Simulation summary

At the DFT-HSE06 level, Cs₂SrSb₄O₁₂ [R3̄] shows a calculated minimum direct band gap of 4.80 eV.